formula	symmetry	method	result
Nb₃C	No. 71	r²SCAN	calculated energy gap 0.00 eV
BaSrPb₂O₆	No. 26	a photodiode's simulation (drift-diffusion, with HSE06's gap and AMSET on r²SCAN's bands)	photodiode cut-off frequency 1.28 GHz; bandwidth-efficiency product 1.28 GHz; saturation photocurrent density 102.1 A/cm²; quantum efficiency under 248 nm illumination 100 %